First-principles data

Task: estimate the r2SCAN result for a Hf4InGaN2(101) slab in Pmmn.
Answer: E_surf 1.59 J/m²